Simulation summary

the B2 LuAu(110) surface (20.0 Å film) was studied in r²SCAN, where its electronic DOS in a window of about ±0.2 eV centered on the Fermi energy equals 0.544 states/eV per atom.

A Sr dopant on a Ba site in BaPd₂PAs (space group P4mm) (16.7% Sr) was studied in PBEsol (remark: doubtful), where its electronic DOS in a window of about ±0.4 eV centered on the Fermi energy equals 0.397 states/eV per atom.

Within PBE, the (110) surface of CsCl-type CsH (space group Pm-3m) (13.6 Å film) is found to have a VBM depth below vacuum of 2.84 eV.

Within PBE+D3(BJ), a neutral Ag vacancy (site 2 of 2) in MgAg3 (space group I4/mmm) (32-atom cell, Ag-rich) (remark: doubtful: it includes the strain energy of another functional's geometry) is found to have a defect formation enthalpy ΔHf of 1.15 eV.

TaReS₂Te₂ (space group Imm2) was studied in MACE-MPA-0 (machine-learned potential), where its cell volume per atom equals 23.3 Å^3/atom.

Within HSE06@PBE, a neutral Al interstitial in Al2O3 (space group R3m) (35-atom cell) is found to have a calculated widest band gap in the vicinity of the Fermi level of 1.663 eV, a calculated HOMO-LUMO gap of 1.562 eV, a total spin moment per cell of 1 Bohr magnetons and a maximum spin magnetic moment on a single atom of 0.063 Bohr magnetons. In the lab, undoped Al2O3 (hR10, R-3c) shows a band gap of 8.7 eV (ceramic, >99% purity).

Within PBE, the TiSiC₂(11-20) surface (space group P3m1) (9.7 Å film) is found to have a calculated band-gap energy of 0.95 eV.

The (101) surface of rutile GeO2 (space group P42/mnm) (4.8 Å film) was studied in r²SCAN, where its CBM depth below vacuum equals 4.54 eV.

Within LAK, a neutral N vacancy (next to 1 Ge and 3 Sn) in GeSn5N8 (space group F-43m) (28-atom cell, from the pure elements) (remark: doubtful: it includes the strain energy of another functional's geometry) is found to have a defect formation enthalpy ΔHf of 1.86 eV.

the copper(110) surface (space group Fm-3m) (3.8 Å film) was studied in PBEsol, where its ⟨dNN⟩ equals 2.436 Å, its vertical distance between the film's topmost and bottommost nuclei equals 2.404 Å and its min. internuclear distance equals 2.404 Å.

Cd₄Te₂SeS (space group P-42m) was studied in Stillinger-Weber (force field), where its cell volume per atom equals 29.9 Å^3/atom.

Within PBE, a neutral Pb monovacancy in galena (lead sulfide) (32-atom cell, Pb-rich) (remark: doubtful) is found to have a defect formation enthalpy ΔHf of 2.47 eV.